r2SCAN+rVV10 gives perovskite SrTiO3 with 2 Sr replaced by Ca and 2 Ti by Hf in a supercell of 8 formula units (single quasirandom supercell with P1 symmetry at zero stress) (remark: not checked against measurements) an ECoN(Sr) of 9.8, a maximum displacement d_max of Sr from its ideal site of 0.19 angstrom, an average bond length d_av of Ti of 1.946 angstrom, a shortest nearest-neighbour bond length at Ti sites of 1.830 angstrom, an ECoN(Ti) of 5.6 and a maximum displacement d_max of Ti from its ideal site of 0.16 angstrom.

r2SCAN+rVV10 predicts that non-polar orthorhombic (Pbcn) HfO2 with Sr on 6.25% of the cation sites and compensating vacancies on 3.12% of the O sites, with the dopants filling adjacent cation planes in turn, normal to the polar phase's c axis (Hf30Sr2O62 supercell, zero stress) has an ECN of Sr of 5.6, an average first-shell bond length of Sr of 2.466 angstrom, an ECN of Hf of 5.7, an average first-shell bond length of Hf of 2.076 angstrom, an ECN of O of 2.8 and an average first-shell bond length of O of 2.079 angstrom.

r2SCAN+rVV10 predicts that tetragonal (P42/nmc) Hf0.5Zr0.5O2 with Sr on 6.25% of the cation sites and Nb on 12.5% of the cation sites (stress-free, one quasi-random Hf13Zr13Nb4Sr2O64 cell) (remark: the tetragonal cell is distorted, and is tetragonal only on average) has an ECN of Sr of 7.8, an average first-shell bond length of Sr of 2.440 angstrom, an ECN of O of 3.0 and an average first-shell bond length of O of 2.107 angstrom.